Simulation summary

Ba2 Br6 Mg1 [No. 14] was studied in r2SCAN+rVV10, where its hole mass (at 19° from a) equals 0.92 m_e, its hole mass (along b) equals 3.9 m_e and its hole mass (at 19° from the normal to the ab plane) equals 6.0 m_e.

KFe2(PO4)2 [P21/c] was studied in hybrid DFT (HSE06), where its computed band gap equals 1.7 eV.

Within DFT (r2SCAN), copper(II) selenide [No. 216] is found to have a nearest neighbours (Cu–Se) of 2.36 Å.

Within r2SCAN+rVV10, Bi2 Ga1 Li1 Rb2 [No. 72] is found to have an electrons per atom (filled shells, Rb 4p) of 6.0, a band centre from the valence band top (filled shells, Rb 4p) of -12.31 eV, an electrons per atom (filled shells, Ga 4s) of 1.2, a band centre from the valence band top (filled shells, Ga 4s) of -6.09 eV, an electrons per atom (filled shells, Ga 4p) of 1.9 and an electrons per atom (filled shells, Bi 6s) of 1.7.